At the HSE06 level, NaReN2 in P63/mmc (temperature: 300) shows a lattice thermal conductivity along the most conductive direction at 300 K from the Boltzmann transport equation with HSE06 of 102.74 W/mK, a direction-averaged LTC in the isotopically pure limit at 300 K (phonon BTE at the HSE06 level) of 72.49 W/mK, a τ_4ph⁻¹/τ_tot⁻¹ for heat-carrying phonons at T = 300 K (HSE06, Boltzmann equation) of 13.2 %, a mean free path above which phonons carry half of the heat at 300 K (Boltzmann transport, HSE06) of 105.8 nm, a HSE06 lattice thermal conductivity in the a direction at 300 K from the phonon BTE of 102.74 W/mK and a κ_ph,b (300 K, HSE06 BTE) of 102.74 W/mK.

According to HSE06, CuPd3O4 in Pmna, orthorhombic (temperature: 300) has a τ_4ph⁻¹/τ_tot⁻¹ for heat-carrying phonons at T = 300 K (HSE06, Boltzmann equation) of 7.0 %, a mean free path above which phonons carry half of the heat at 300 K (Boltzmann transport, HSE06) of 209.1 nm and an increase in lattice thermal conductivity on isotopic purification at 300 K (HSE06) of 9.3 %.

According to r2SCAN, Rb2Mo3O10 in C2/c, monoclinic has a density of 3.88 g/cm3, an energy relative to competing phases of -6 meV/atom and a crystal binding energy relative to isolated atoms of 5.33 eV per atom.

According to r2SCAN, Sc2VB5 in Cmcm, orthorhombic has a magnetic moment of 0.00 μ_B/atom.

According to r2SCAN+rVV10, a Cu3GeS4(112) slab in I-42m, tetragonal has a surface energy per unit area of 0.75 J/m².

According to r2SCAN, Zr2B2C in R-3m (spin-orbit: if heavy) has a lowest principal value of ρ_e-ph at 300 K from r2SCAN with any correction for spin-orbit interaction of 7.33 μΩ-cm, a maximum-to-minimum directional resistivity ratio from r2SCAN with any spin-orbit coupling correction of 1.09, an electrical resistivity due to phonon scattering at 77 K in the Ziman approximation, using r2SCAN with any correction for spin-orbit interaction of 0.36 μΩ-cm, a temperature coefficient of the phonon-limited resistivity at 300 K of 0.528 % per K, an electron Drude lifetime τ_D at T = 300 K from r2SCAN, with spin–orbit correction if any of 37.6 fs and an ω_p (r2SCAN + SOC correction, if any) of 4.10 eV.

At the r2SCAN+rVV10 level, Rb4Mg3Hg3Te8 in P-1 shows a G of 8 GPa and a Young's modulus (Y) of 21 GPa.

At the phonons at Γ and the response to a field (r2SCAN) level, NaBiTeSe in R3m, rhombohedral (temperature: 900, bands: hse06, carriers: holes, doping: 19) shows a DC dielectric constant specified in the AMSET settings of 46.2 and an effective polar optical phonon energy of 20 meV.

According to r2SCAN, K2Hg in Cmcm, orthorhombic has an average volume per atom of 54.3 Å³ per atom.

According to r2SCAN, Sr6Mg23Zn in Fm-3m, cubic has a magnetic moment of 0.00 μ_B/atom.

According to r2SCAN+rVV10, Po5Te4I in I4/mmm has a magnetic moment of 0.00 μ_B/atom.

According to HSE06, Mg2As2Te2Se3 in P-3m1 has a computed min. direct gap of 1.40 eV.

At the r2SCAN level, ordered Sn0.3Ge0.5Si0.2O2 in Cmm2, orthorhombic shows an average volume per atom of 9.8 Å³ per atom.

According to full matrix elements in PBEsol, on HSE06's bands, Th2CO2 in P-3m1, trigonal (carriers: both) has an electron mobility calculated with full electron–phonon matrix elements of 90 cm² V⁻¹ s⁻¹ and a hole mobility μ_h (full matrix elements) of 7 cm² V⁻¹ s⁻¹.

According to r2SCAN, LiAl5S8 in F-43m, cubic has a G of 43 GPa and a Young's modulus (Y) of 110 GPa.

According to r2SCAN+rVV10, a Cu2PaTe3(023) slab in Cmcm, orthorhombic has a surface energy per unit area of 0.79 J/m².